DFT results

According to HSE06, a P atom (bonded to 3 Ga at 2.39 to 2.40 Å and 1 In at 2.53 Å; 0.7 Å into the In0.5Ga0.5P from the interface) in a stack of In₀.₅Ga₀.₅P grown pseudomorphically on GaAs(001) (remark: one small model of the interface; the alloy is an ordered stand-in) has an intrinsic-atomic-orbital (IAO) charge of P (ground state) of -0.18 e.